r²SCAN run on Y2Pt4AgAl3 (P-4m2) finished: mean atoms-in-molecules (AIM) charge on Y = 1.84 e, mean atoms-in-molecules (AIM) charge on Pt = -2.17 e, mean atoms-in-molecules (AIM) charge on Ag = -0.38 e, mean atoms-in-molecules (AIM) charge on Al = 1.79 e
r²SCAN run on MgCuGa (Imma) finished: mean atoms-in-molecules (AIM) charge on Mg = 1.58 e, mean atoms-in-molecules (AIM) charge on Cu = -0.79 e, mean atoms-in-molecules (AIM) charge on Ga = -0.79 e
r²SCAN run on Rh2InSi (Pmmn) finished: mean atoms-in-molecules (AIM) charge on Rh = -0.90 e, mean atoms-in-molecules (AIM) charge on In = 0.61 e, mean atoms-in-molecules (AIM) charge on Si = 1.20 e
r²SCAN run on Zr₂NiP (P2₁/m) finished: mean atoms-in-molecules (AIM) charge on Zr = 1.49 e, mean atoms-in-molecules (AIM) charge on Ni = -1.33 e, mean atoms-in-molecules (AIM) charge on P = -1.65 e